{"compound": "Au6CrPd", "space_group": "P4/mmm, No. 123", "method": "r2SCAN", "average Bader charge of Cr [e]": 1.04, "average Bader charge of Pd [e]": 0.06, "average Bader charge of Au [e]": -0.18}